With LDA, we obtain for the (100) surface plane of AgIn (space group P2₁/m, monoclinic) (6.5 Å film) (remark: doubtful) a D(E) averaged from about 0.2 eV below to about 0.2 eV above EF of 0.518 states/eV per atom.

Calculations on a neutral In vacancy (site 2 of 3) in In3GaP4 (space group I212121) (32-atom cell) with GGA-PBEsol (remark: doubtful: the moment doesn't fit the electron count, so bands are partly filled on this k-mesh) yield a net spin magnetic moment per cell of 0.531 Bohr magnetons and a maximum site-projected spin moment of 0.063 Bohr magnetons.

Calculations on neutral Vac_{Mg} (site 2 of 5) in CaMg₁₄Zr (space group P4/mmm, tetragonal) (32-atom cell) with r²SCAN-L yield a D(E) averaged from about 0.4 eV below to about 0.4 eV above EF of 0.605 states/eV per atom.

Calculations on Pb_{In} (site 1 of 2) in Sr₉In₃O₂ (space group P3̄, trigonal) (1 in 9) with r²SCAN+SOC yield a D(E) averaged from about 0.4 eV below to about 0.4 eV above EF of 0.725 states/eV per atom.

Calculations on neutral Vac_{Pd} (site 4 of 4) in TaPd₉Ga₂ (space group P4/mmm, tetragonal) (48-atom cell) with r²SCAN+SOC (remark: doubtful: the cells may differ in a second way, such as a distortion that only some of them made, so their differences needn't come from the stated change) yield a D(E) averaged from about 0.4 eV below to about 0.4 eV above EF of 0.358 states/eV per atom.

With GGA-PBEsol, we obtain for a neutral O interstitial in WCu4 (space group Pm) (30-atom cell) a D(E) averaged from about 0.4 eV below to about 0.4 eV above EF of 0.509 states/eV per atom.

Calculations on a neutral Sb vacancy in LaPtSbO6 (space group P312) (54-atom cell, from the pure elements) with MACE-MPA-0 (machine-learned potential) yield a defect formation energy of 8.83 eV.

Calculations on TaRuPtPd (space group Pmmm, orthorhombic) with r²SCAN yield a unit-cell parameter a of 3.823 Å, a b-axis lattice constant of 3.877 Å and a unit-cell parameter c of 4.048 Å.